With r2SCAN meta-GGA, we obtain for O-doped wurtzite Al0.75Sc0.25N with O on 6.25% of anion sites and charge-compensating vacancies on 2.08% of cation sites (film orientation (0001), +1% biaxial strain, Al35Sc12N45O3 simulation cell, one quasi-random structure) (remark: not checked against measurements) a static permittivity perpendicular to c (at fixed strain) of 9.04 and a static permittivity along c (at fixed strain) of 11.96.

Calculations on an O dangling bond (backed by one Si) near the interface of SiO2 on Si(001) (3.8 Å into the amorphous SiO2 from interface 1, total charge 0, reaction: O-H + H′2 → O-H′ + HH′) with HSE06 hybrid DFT (remark: one path at one site in one model; the reactants have a lower arrangement; this method missed its lab check) yield an energy of the initial state relative to the neutral passivated site alone and H2 in the gas of 0.14 eV.

With r2SCAN+rVV10, we obtain for initially bare bixbyite In2O3(111), after replacing 10.1 O per nm² by S (1.78 nm² surface cell) (remark: a rebuilt layer, which a real surface needn't reach; from a provisional projection) a mean S-In ICOHP (added S bonded to 3 In) of -4.34 eV and a mean S-In bond order ICOBI (added S bonded to 3 In) of 0.67.

With RPBE//rev-vdW-DF2, we obtain for the (100) surface of platinum dialuminide (Fm-3m) (outer planes as cut: Pt/Al2/Pt/Al2 at depths of 0.0/1.5/3.0/4.4 Å) (remark: not checked against measurements) a work function of 4.26 eV.

Calculations on an O atom (bonded to 3 In; 3.18 Å from the defect) at interstitial H (charge +1; as a hydroxyl; nearest metals In at 2.8 Å, In at 2.8 Å, Ga at 2.8 Å, In at 2.9 Å and Ga at 2.9 Å) in low-density a-InGaZnO4 model with ρ = 4.75 g·cm⁻³ with r2SCAN meta-GGA (remark: not checked against measurements; a learned potential made the glass; without the cell's charged background, about 0.2 eV higher per unit of positive charge; with the core hole its sign may differ) yield an initial-state O 1s binding-energy shift (relative to its element's mean in the defect-free film) of 0.02 eV and an initial-state O 1s binding-energy shift (relative to the same atom without the defect) of 0.15 eV.

Calculations on Li substituting for Mg (Li_Mg) in magnesium oxide (Fm-3m) with r2SCAN meta-GGA yield a unpaired electrons (charge 0) of 1 and a unpaired electrons (charge -1) of 0.0.

With B3LYP-D4/C-PCM with 12 explicit outer waters, we obtain for [Ru(C3H2O4)(H2O)4]+ in aqueous media (octahedral, doublet, ligand bound by 2 carboxyl O; ligand, in any protonation state: malonate) a mean bond length from Ru to the ligand's carboxyl O of 2.010 Å, a mean bond length from Ru to water of 2.071 Å, a number of hydrogen bonds donated to the outer waters of 8 and a number of hydrogen bonds accepted from the outer waters of 4.

With HSE06-D3(BJ)//r2SCAN+rVV10, we obtain for the reaction C3H9OSi* + H2 → C3H10OSi + H* at a full inhibitor layer of (dimethylamino)trimethylsilane (bound by SiMe3(NMe2) + H* → SiC3H9* + C2H7N; 3.0 per nm²) on hydroxylated monoclinic ZrO2(-111), with 4.5 bridging OH per nm² (1.33 nm² cell) (remark: r2SCAN+rVV10 missed its lab check on layers' densities and losses; a higher saddle may lie on the way; a lower path may exist) an activation barrier (from the adsorbed state) of 1.15 eV and a transition-state energy (relative to the separated reactants) of 1.09 eV.

With PBEsol + a wind-force scattering model, we obtain for a single Al self-diffusion hop by the vacancy mechanism in scandium trialuminide (Pm-3m) (d = 2.89 Å, Δ(x, y, z) = (0.5, 0.5, 0) in fractional coordinates) (remark: the same calculation in r2SCAN missed its lab check; its sign is often wrong in transition metals) an electron-wind coefficient K, the wind's effective charge times the resistivity (negative if pushed along the electron flow) (current along the jump) of -89 μΩ cm.

Calculations on silicon (Fd-3m) (stretched along [211], otherwise unconstrained) with r2SCAN meta-GGA yield a Young's modulus (at small strain) of 175 GPa.

Calculations on Li substituting for Ge (Li_Ge) in orthorhombic germanium selenide with HSE06 hybrid DFT (remark: not checked against measurements) yield a highest stable charge of 0.00 e and a lowest stable charge of -1 e.

With B3LYP-D4/C-PCM, we obtain for the second transition state in the aqueous cleavage of the Si-O bond of Si(OH)3-OAs(OH)2 (a cluster model of arsenic-doped oxide) by HF (3 further explicit waters, etchant at 1 mol/L, associative path; at this point: Si-O breaks and H transfer) a Si-O distance (bond to the leaving group) of 1.913 Å and a magnitude of the imaginary frequency of 751 cm-1.

With r2SCAN with HSE06 band edges, we obtain for Ca on Ti's site in rutile TiO2 (P42/mnm) (in the growth that favours it most, with chemical potentials relative to the elements of -6.27 eV for Ca and -7.76 eV for Ti) (remark: not checked against measurements) a formation energy with Fermi level at valence band top (charge 0) of 5.05 eV, a formation energy with Fermi level at valence band top (charge -2) of 5.29 eV and a formation energy with Fermi level in mid gap of 1.91 eV.

With rev-vdW-DF2, we obtain for Mo(111) with adsorbed MoO2Br2 a shortest bond from adsorbate Mo to surface Mo of 2.62 Å, a shortest bond from adsorbate Br to surface Mo of 2.67 Å, a shortest bond from adsorbate O to surface Mo of 1.86 Å, a longest Mo-Br bond length within the adsorbate of 2.76 Å and a longest Mo-O bond length within the adsorbate of 2.01 Å.

Calculations on gaseous c-Si5H10 (name: cyclopentasilane) with ωB97X-D3(BJ) yield a Si-H bond length of 1.489 Å, a shortest Si-Si bond length of 2.326 Å and a longest Si-Si bond length of 2.343 Å.

With ωB97X-D3(BJ), we obtain for gaseous NbCl5(AsH3)⁻ (doublet, anion of: (arsine)pentachloroniobium) a highest Hirshfeld spin population on one Cl atom of 0.07 and a Hirshfeld spin population on the arsine ligand of 0.03.